Simulation summary

S at the Σ19 symmetric tilt grain boundary of bcc Mo with boundary plane (116) and tilt axis [1-10], 0.61 nm² per solute atom by r2SCAN (remark: only its sign was checked against measurements) → Rice-Wang change in cleavage work per impurity atom (negative when embrittling), impurity at its minimum-energy site on either cleaved surface -1.76 eV, W_sep(segregated) − W_sep(clean), solute at the lowest-energy site on either fracture surface -0.46 J m⁻²